First-principles data

According to r²SCAN, GaSr₂Zn (Fm-3m) has a reflectance (450 nm) of 68 %, a reflectance (550 nm) of 61 %, a reflectance (633 nm) of 58 % and a reflectance (650 nm) of 58 %.
At the r²SCAN level, AuNSr₂Zn (P2₁/m) shows a reflectance (450 nm) of 31 %, a reflectance (550 nm) of 29 %, a reflectance (633 nm) of 31 % and a reflectance (650 nm) of 34 %.
At the r2SCAN+rVV10 level, Au₄BaBi₂ (I4/mmm) shows a reflectance (450 nm) of 54 %, a reflectance (550 nm) of 52 %, a reflectance (633 nm) of 58 % and a reflectance (650 nm) of 59 %.
At the r²SCAN level, BaPdAu (P-6m2) shows a reflectance (450 nm) of 42 %, a reflectance (550 nm) of 37 %, a reflectance (633 nm) of 38 % and a reflectance (650 nm) of 38 %.
At the r²SCAN level, CoRu₃Y₂ (R-3m) shows a reflectance (450 nm) of 62 %, a reflectance (550 nm) of 68 %, a reflectance (633 nm) of 68 % and a reflectance (650 nm) of 69 %.
At the r²SCAN level, AgMg₆Zn₅ (Cmmm) shows a reflectance (450 nm) of 81 %, a reflectance (550 nm) of 83 %, a reflectance (633 nm) of 90 % and a reflectance (650 nm) of 90 %.
At the r²SCAN level, AlNiRuZr (F-43m) shows a reflectance (450 nm) of 47 %, a reflectance (550 nm) of 44 %, a reflectance (633 nm) of 44 % and a reflectance (650 nm) of 45 %.
According to r²SCAN, Al₃GeSc₂ (R-3m) has a reflectance (450 nm) of 60 %, a reflectance (550 nm) of 63 %, a reflectance (633 nm) of 61 % and a reflectance (650 nm) of 61 %.
At the r²SCAN level, CuInMg (P-62m) shows a reflectance (450 nm) of 78 %, a reflectance (550 nm) of 73 %, a reflectance (633 nm) of 69 % and a reflectance (650 nm) of 68 %.
At the r²SCAN level, MoRhPd2 (R3m) shows a reflectance (450 nm) of 70 %, a reflectance (550 nm) of 70 %, a reflectance (633 nm) of 71 % and a reflectance (650 nm) of 72 %.
At the r²SCAN level, AsCu₂LaSb (P4/nmm) shows a reflectance (450 nm) of 52 %, a reflectance (550 nm) of 52 %, a reflectance (633 nm) of 50 % and a reflectance (650 nm) of 49 %.
At the r²SCAN level, SrPtCuSb2 (P4/nmm) shows a reflectance (450 nm) of 41 %, a reflectance (550 nm) of 31 %, a reflectance (633 nm) of 37 % and a reflectance (650 nm) of 40 %.
According to r²SCAN, BiPd₆Sn (P4/mmm) has a reflectance (450 nm) of 64 %, a reflectance (550 nm) of 66 %, a reflectance (633 nm) of 67 % and a reflectance (650 nm) of 67 %.
According to r²SCAN, ZrTiGe2Sb2 (P4mm) has a reflectance (450 nm) of 53 %, a reflectance (550 nm) of 53 %, a reflectance (633 nm) of 51 % and a reflectance (650 nm) of 49 %.
According to r²SCAN, Au₅Sc₄Sr (P4/mmm) has a reflectance (450 nm) of 33 %, a reflectance (550 nm) of 34 %, a reflectance (633 nm) of 48 % and a reflectance (650 nm) of 50 %.
According to r²SCAN, Au₅Sn (R32) has a reflectance (450 nm) of 59 %, a reflectance (550 nm) of 69 %, a reflectance (633 nm) of 76 % and a reflectance (650 nm) of 77 %.
At the r²SCAN level, AlGaSr₂ (P2₁/m) shows a reflectance (450 nm) of 42 %, a reflectance (550 nm) of 45 %, a reflectance (633 nm) of 45 % and a reflectance (650 nm) of 45 %.
At the r²SCAN level, Cu₂GaPd₅ (Pbam) shows a reflectance (450 nm) of 55 %, a reflectance (550 nm) of 58 %, a reflectance (633 nm) of 62 % and a reflectance (650 nm) of 63 %.
According to r²SCAN, B₂Mg₃Rh₄ (P2/m) has a reflectance (450 nm) of 49 %, a reflectance (550 nm) of 55 %, a reflectance (633 nm) of 54 % and a reflectance (650 nm) of 54 %.
According to r²SCAN, C₂Hf₄SSe (P-6m2) has a reflectance (450 nm) of 38 %, a reflectance (550 nm) of 47 %, a reflectance (633 nm) of 55 % and a reflectance (650 nm) of 56 %.
At the r²SCAN level, Cd₄F₁₂Na₃ (Im-3) shows a reflectance (450 nm) of 1 %, a reflectance (550 nm) of 0.0 %, a reflectance (633 nm) of 3 % and a reflectance (650 nm) of 5 %.
According to r2SCAN+rVV10, Ni₅SbTe₂ (I4/mmm) has a reflectance (450 nm) of 37 %, a reflectance (550 nm) of 58 %, a reflectance (633 nm) of 62 % and a reflectance (650 nm) of 63 %.
According to r²SCAN, Al₄CrMn (P4/mmm) has a reflectance (450 nm) of 54 %, a reflectance (550 nm) of 48 %, a reflectance (633 nm) of 47 % and a reflectance (650 nm) of 47 %.
According to r²SCAN, Ta5GaGe2 (I4/mcm) has a reflectance (450 nm) of 45 %, a reflectance (550 nm) of 50 %, a reflectance (633 nm) of 51 % and a reflectance (650 nm) of 51 %.